DFT results

Q: What does PBEsol+D3(BJ) give for Ba2BiSbO6 (R-3) (+1% biaxial strain in the (0001) plane)?
A: The energy relative to the unstrained cell is 2.303 meV/atom and the mean in-plane stress, positive in tension is 2.329 GPa.

Task: estimate the MACE-MPA-0 (machine-learned potential) result for Ag2ZnSiS4 (#7) (uniaxial strain ε = -1% along [001]).
Answer: energy relative to the unstrained cell 0.313 meV/atom and uniaxial stress, positive in tension -0.460 GPa

Task: estimate the HSE06 result for NaFeS3 (#148) (biaxially strained by +2% in the (0001) plane).
Answer: energy relative to the unstrained cell 6.867 meV/atom and mean in-plane stress, positive in tension 2.821 GPa

Q: What does r²SCAN give for AgCuIn2Te4 (#121) (biaxially strained by +2% in the (001) plane)?
A: The energy relative to the unstrained cell is 3.842 meV/atom and the mean in-plane stress, positive in tension is 0.940 GPa.

Q: What does r²SCAN give for rhombohedral BaTiO3 (uniaxial strain ε = +0.75% along [11-20])?
A: The energy relative to the unstrained cell is 0.284 meV/atom and the uniaxial stress, positive in tension is 0.896 GPa.

Task: estimate the LDA result for rocksalt PbSe (biaxially strained by +2.4% in the (110) plane).
Answer: energy relative to the unstrained cell 10.14 meV/atom and mean in-plane stress, positive in tension 2.372 GPa

Q: What does r²SCAN give for 4H-SiC (#186) (biaxially strained by +1.5% in the (10-10) plane)?
A: The energy relative to the unstrained cell is 8.085 meV/atom and the mean in-plane stress, positive in tension is 8.228 GPa.

Q: What does GGA-PBEsol give for Ca4Si2Se7S (#6) (biaxially strained by -0.8% in the (100) plane)?
A: The energy relative to the unstrained cell is 0.648 meV/atom and the mean in-plane stress, positive in tension is -0.535 GPa.